Task: estimate the r2SCAN result for hexagonal SiC (4H, P6₃mc) with 3.0×10²¹ Ga atoms/cm³ occupying 6.25% of the C positions (periodic array of neutral dopants, site beside 4 Si (hexagonal), at the undoped r2SCAN lattice, site symmetry 3m, no spin-orbit coupling) (remark: not checked against measurements; another form is close in energy, and other methods may prefer it; the valence band edge is ill-defined).
Answer: calculated mean energy of the majority-spin Ga p level in the gap (above the valence band edge) 0.30 eV, calculated bottom of the majority-spin Ga p level in the gap (above the valence band edge) -0.81 eV, calculated top of the majority-spin Ga p level in the gap (above the valence band edge) 0.90 eV, occupancy f of the majority-spin gap level with Ga p character 100 % and share on Ga of the majority-spin Ga p level in the gap 31 %

Q: What does ωB97M(2)//PBE0-D3(BJ) give for the gas-phase reaction Bi(SiH3)3 → Bi(SiH3)2 + SiH3 (remark: not checked against measurements)?
A: The bond dissociation energy at 298 K (as an enthalpy) is 226.9 kJ/mol.

Task: estimate the r²SCAN on r²SCAN+rVV10 geometries result for a Cl atom (in BCl2; bonded to B) of reacted BCl3 (split into BCl2 (on O and Zn) and Cl (on Ga)) on bare, unpassivated amorphous InGaZnO4 (coverage 0.86 per nm²) (remark: one small patch, and a learned potential made the glass; other products may be lower).
Answer: Bader effective charge of chlorine in the ground state -0.68 e, q_Bader(Cl) with the core hole (hole charge included) 0.07 e and adsorbate's uptake of Bader electrons in response to core ionisation (overstates the charge transfer) 0.20

Q: What does HSE06+rVV10 on r²SCAN+rVV10 geometries give for one Pd atom on free-standing pristine monolayer 1T-HfSe2 (remark: the same calculation in r2SCAN+rVV10 missed its lab check; may not be converged)?
A: The transition-state energy for penetration relative to the free atom is -1.07 eV.

Q: What does LDA give for AlN, layered hexagonal, buckling suppressed by constraint, Lu dopant on 8.33% of cation sites (stress-free, one quasi-random Al44Lu4N48 cell) (remark: the same calculation in HSE06 missed its lab check)?
A: The calculated electronic band gap (counting any defect levels) is 3.08 eV.

Q: What does harmonic transition-state theory on RPBE//rev-vdW-DF2 give for the reaction H2* → 2 H* on Mo(110) precovered with 2.3 PhEt per nm² (1.75 nm² cell, PhEt: ethylbenzene)?
A: The log10 of the backward rate constant in site⁻¹ s⁻¹ at 300 °C and unit coverages is 6.5 and the base-10 logarithm of the reaction probability per incident gas molecule at 300 °C, if not blocked by the layer is -0.3.

Q: What does HSE06 give for Co on Ge's site in diamond-cubic Ge in Fd-3m (in its lowest form at each charge) (remark: a charge isn't stable at this strain)?
A: The (0/-1) transition level above the valence band maximum under +2% biaxial (001) in-plane strain, for the lowest-energy orientation is -0.123 eV.

Q: What does RPBE-D3//r²SCAN+rVV10 give for SiMe2(NMe2)2 adsorbed on bare anatase TiO2(101) (coverage 0.86 per nm², intact) (remark: not checked against measurements)?
A: The E_ad (negative values indicate attraction to the surface) is -1.42 eV.

Q: What does r2SCAN give for an O atom (bonded to 3 In and 1 Ga; 3.52 Å from the defect) at interstitial H (charge -1; as H on metal; nearest metals In at 1.8 Å, In at 2.1 Å, In at 2.8 Å, In at 2.8 Å and In at 2.8 Å) in amorphous phase of In-Ga-Zn-O with 10:1:1 cation stoichiometry (remark: not checked against measurements; a learned potential made the glass; usually not the lowest form at this charge; without the cell's charged background, about 0.2 eV higher per unit of positive charge; with the core hole its sign may differ)?
A: The initial-state oxygen 1s core-electron binding energy minus its mean value in the film without defects is 0.11 eV and the initial-state chemical shift of the O 1s XPS binding energy from the same atom's defect-free value is -0.38 eV.

Q: What does transition-state theory on r²SCAN+rVV10 give for the reaction O-[C3H9Si]* + MoO2Cl2 → O-MoOCl2(O[C3H9Si])* at a full inhibitor layer of (dimethylamino)trimethylsilane (bound by SiMe3(NMe2) + H* → SiC3H9* + C2H7N; 3.4 per nm²) on silicon (100)-(2×1) surface in which every dimer carries one OH group and one hydrogen atom (OH always on the same side of the row) (1.18 nm² cell, gas at 10 Pa) (remark: not checked against measurements; the product can fall back, so it assumes a further step that takes 1 s; with estimated vibrations)?
A: The log10 of the net rate per site in s⁻¹ at 250 °C, ignoring competing reactions is -20.4, the log10 of the net rate per site in s⁻¹ at 400 °C, ignoring competing reactions is -17.3 and the log10 of the net rate per site in s⁻¹ at 550 °C, ignoring competing reactions is -16.7.

Q: What does ωB97M-V//ωB97X-D3(BJ) give for the gas-phase dissociative electron attachment e⁻ + i-C3F7 → CF3CF + CF3⁻ (parent molecule: heptafluoroisopropyl radical) (remark: not checked against measurements)?
A: The reaction threshold energy from thermochemistry at 0 K is 1.89 eV.

Q: What does r²SCAN-D4/SMD//B3LYP-D4 give for the aqueous cleavage of the Si-F bond of Si(OSiH3)3-F (a cluster model of fluorinated SiO2) by acid hydrolysis with H3O⁺ (3 further explicit waters, etchant at 1 mol/L, associative path) (remark: this method missed its lab check; the change with temperature is unreliable; probably too high, as the hydronium must stay beside the bond)?
A: The log₁₀(k_TST/s⁻¹) per bond (80 °C, [etchant] = 1 M) is -4.2 and the log₁₀(k_TST/s⁻¹) per bond (160 °C, [etchant] = 1 M) is -3.0.

Q: What does HSE06+rVV10 on r²SCAN+rVV10 geometries give for one Ru atom on free-standing monolayer 1H-WSe2 with O in place of one Se of the upper face (remark: not checked against measurements; assumes that the spin changes freely; a lower state that displaces an atom of the sheet isn't counted)?
A: The out-of-plane migration barrier through the layer, starting at the deepest site is 1.75 eV.

Q: What does r²SCAN+rVV10 give for the polar Pca2₁ phase of HfO2 with 6.25 cat.% La and F on 3.12% of anion sites (stress-free, one quasi-random Hf30La2O62F2 cell)?
A: The cell volume per cation is 33.97 Å^3 and the mean displacement of the anions along the polar axis from the cubic fluorite positions is 0.276 Å.

Task: estimate the r2SCAN result for Cl segregant at the N-terminated Rh(111)/WC-type TaN(0001) coincidence interface (one solute atom per 1.00 nm², matched at 16:13 surface cells, rotated by 13.9°, TaN strained by 1.5% and 1.5%) (remark: not checked against measurements; an idealized interface, with no sites tried inside the TaN; the fracture surfaces are metastable; the host has moments that may be an artifact).
Answer: fracture-surface segregation energy of a solute in Rh, from a bulk substitutional site to the Rh fracture surface, negative if bound -5.00 eV

Q: What does rev-vdW-DF2//r²SCAN+rVV10 give for the reaction CH3* + H* → CH4(g) (recombinative desorption) at the two atoms of one dimer (Ge-CH3 and Ge-H) on otherwise hydrogen-covered silicon (001)-(2×1) surface (2.36 nm² cell) (remark: not checked against measurements)?
A: The reaction energy including product desorption is 0.87 eV, the energy of reaction to the adsorbed products (desorption not included) is 0.70 eV and the E_des of the gaseous product is 0.17 eV.

Q: What does r²SCAN ΔSCF give for the point defect Mo(Sn) in rutile tin dioxide in P42/mnm (charge +2, atom: O with 1 Mo at 1.92 Å and 2 Sn at 2.17 to 2.18 Å, 1.9 Å from the defect) (remark: such values missed their lab check)?
A: The O 1s core-level binding energy shift from the defect-free crystal is 0.99 eV, the initial-state O 1s binding-energy shift with respect to the pristine crystal is 1.57 eV and the screening contribution to the O 1s binding-energy shift with respect to the pristine crystal is -0.58 eV.

Task: estimate the r2SCAN result for a Ga atom (bonded to 5 O; 3.38 Å from the defect) at interstitial H (charge -1; as a hydroxyl; nearest metals Ga at 2.5 Å, In at 2.7 Å, In at 3.0 Å, In at 3.0 Å and In at 3.3 Å) in amorphous phase of In-Ga-Zn-O with 3:1:1 cation stoichiometry (remark: not checked against measurements; a learned potential made the glass; it may ionize in a larger cell; metals trap two of the electrons, and in HSE06 such forms are almost never as stable as charge +1; includes a lasting rearrangement of the glass; without the cell's charged background, about 0.2 eV higher per unit of positive charge; with the core hole its sign may differ).
Answer: initial-state gallium 1s core-electron binding energy minus its mean value in the film without defects 0.18 eV and initial-state chemical shift of the Ga 1s XPS binding energy from the same atom's defect-free value 0.09 eV

Task: estimate the rev-vdW-DF2 result for CH3N adsorbed on Si/Ti-terminated C54-TiSi2(131) (axes a < b < c).
Answer: shortest N–Si bond length between adsorbate and surface 1.77 Å, shortest N–Ti bond length between adsorbate and surface 2.10 Å, length of the C–H bond in the adsorbed state 1.10 Å and length of the C–N bond in the adsorbed state 1.47 Å

Q: What does rev-vdW-DF2 give for Al(CH3)2F(ads) on Al3Ti(110) with Al termination (remark: some starts fell apart, so it may be short-lived)?
A: The shortest Al-Al bond length at the adsorbate/surface interface is 2.73 Å, the shortest Al–Ti bond length between adsorbate and surface is 2.75 Å, the shortest C–Al bond length between adsorbate and surface is 2.10 Å, the shortest F–Al bond length between adsorbate and surface is 1.90 Å, the longest Al–C bond in the adsorbed species is 2.47 Å and the length of the Al–F bond in the adsorbed state is 1.87 Å.

Q: What does scalar-relativistic LDA give for a pair of neutral Ti and I atoms in vacuum (lowest electronic state found, spin-unrestricted) (remark: unlike r2SCAN's)?
A: The 2M_S at R = 1 Å is 1, the 2M_S at R = 1.3 Å is 3, the 2M_S at R = 1.5 Å is 1 and the 2M_S at R = 2 Å is 1.

Task: estimate the r²SCAN-D4//ωB97X-D3(BJ) result for gaseous MnI(CO)2 (name: dicarbonyliodomanganese) (remark: not checked against measurements).
Answer: vertical ionization potential 7.68 eV, AIE 7.43 eV and AEA 2.18 eV

Q: What does transition-state theory on r²SCAN+rVV10 give for the reaction [C2F3O2]* + Ru(tmm)(CO)3 → [C2F3O2]Ru(tmm)(CO)2* + CO (Ru(tmm)(CO)3 = tricarbonyl(trimethylenemethane)ruthenium) at a full inhibitor layer of CF3COOH (bound by CF3COOH + OH* → C2O2F3* + H2O; 3.4 per nm²) on amorphous SiO2 with 4.1 OH per nm² (1.45 nm² cell, gas at 10 Pa) (remark: not checked against measurements; an unconfirmed saddle; one patch of a glass that a learned potential made; the slab has a lower form; with estimated vibrations)?
A: The E_a(from adsorbed state, 250 °C) in the Arrhenius rate law is 1.94 eV, the log10(A / s⁻¹) for the reaction from the adsorbed state at 250 °C is 11.9, the log k (base 10, k in s⁻¹) for the surface reaction from the adsorbed state at 250 °C is -6.8, the log10 of the reverse rate constant in s⁻¹ at 250 °C is 7.9 and the lg of the reactive collision probability at the surface at 250 °C is -19.3.

Task: estimate the scalar-relativistic ωB97M-V result for a pair of neutral Fe and Cu atoms in vacuum (lowest electronic state found, relative to the separate atoms) (remark: not checked against measurements).
Answer: energy relative to the separated atoms at R = 0.6 Å 616.7 eV, energy relative to the separated atoms at R = 0.7 Å 347.7 eV, energy relative to the separated atoms at R = 0.8 Å 207.5 eV, energy relative to the separated atoms at R = 0.9 Å 126.9 eV, energy relative to the separated atoms at R = 1 Å 77.77 eV and energy relative to the separated atoms at R = 1.1 Å 48.02 eV